First-principles data

Within DFT (r2SCAN), interstitial O solute at the asymmetric 53° boundary with planes (12 -10 -2 3) and (-4 -6 10 13) in hcp Ru (site ranked 12 of 161 from the most stable by a learned potential, 0.77 solute atoms per nm²) (remark: not checked against measurements; it moved off that site as it relaxed) is found to have a binding energy relative to the solute's most stable bulk Ru site, negative when bound of -2.50 eV.